Simulation summary

[r2SCAN+rVV10] p(2×2) asymmetric-dimer reconstruction of clean Si(100), Mo atom (bonded to 6 C) of intact adsorbed Mo(CO)6, adsorbed at a surface density of 0.85 × 10¹⁴ per cm² (remark: at best metastable, as a reacted form is lower): shortest Mo–C bond length = 1.94 angstrom, maximum bond distance r_max(Mo–C) = 2.16 angstrom, Δz above the uppermost heavy atom of the adsorbate-free surface = 3.0 angstrom